Calculated properties

| Crystal | System | Method | Remark | BE(N 1s) relative to E_vac of the surface prior to adsorption (single-line experimental calibration) [eV] | E_B(N 1s) − E_B(substrate N 1s) [eV] | N 1s initial-state shift vs. the substrate line [eV] | Final-state contribution to the N 1s core-level shift relative to the substrate peak [eV] |
|---|---|---|---|---|---|---|---|
| (0001) surface of β-Si₃N₄ with NH₂ and NH coverages of 6.0 and 6.0 nm⁻² | surface N atom (bonded to 2 H and Si, and to Hf of the adsorbate; donating an H bond to N; 0.1 Å above the adsorbate-free surface's top heavy atom; one of 3 alike) beside the adsorbed product of the step N-HfCl3* + N2H4 → N-HfCl2(NHNH2)* + HCl (earlier: HfCl4 binds at N-H and loses Cl as HCl), adsorbed at an areal density of 0.67/nm² | r2SCAN ΔSCF on r2SCAN+rVV10 geometries | its lab check passed, but had no case like this; the product may have lower forms | 402.41 | 1.99 | 1.32 | 0.67 |